Simulation summary

- Ni8Cu3 [C2/m]: r²SCAN net magnetic moment 0.45 μB per atom
- CeHg [Pm-3m]: PBEsol net magnetic moment 0.64 μB per atom
- Y₈RuCu₂, (110)-cut slab, thickness t ≈ 10 Å (ordered-cell indices), La substitution at the outermost Y sites: PBEsol net magnetic moment 0.02 μB per atom
- ordered BaMnAl₀.₅In₂.₅ [I4/mmm]: PBEsol (remark: not the ground state) net magnetic moment 0.27 μB per atom
- EuFeO₃ [Pnma], (100)-oriented surface, 5.3 Å slab: HSE06 (remark: not the ground state; doubtful: the cells may be in different spin or electronic states, so their differences needn't come from the stated change) net magnetic moment 2.00 μB per atom
- MgMnPd₆ [I4mm], (100)-oriented surface, 5.8 Å slab: PBEsol net magnetic moment 0.59 μB per atom
- Ba₄MnNi₃As₄N₂ [P1]: PBEsol net magnetic moment 0.04 μB per atom
- BaVNiAs₂ [I4̄m2], (100)-oriented surface, 5.9 Å slab: r²SCAN net magnetic moment 0.34 μB per atom
- Mg₂OsRuO₈ [P2]: HSE06 (remark: doubtful) net magnetic moment 0.17 μB per atom
- HfVS₂Se₂ [C2/m]: HISS net magnetic moment 0.19 μB per atom
- Tl₂ReCl₂Br₄ [C2/m], (110)-oriented surface, 5.7 Å slab: HISS (remark: not the ground state) net magnetic moment 0.33 μB per atom
- Fe [Fm3̄m], (001)-oriented surface, 10.2 Å slab: r²SCAN (remark: doubtful) net magnetic moment 2.71 μB per atom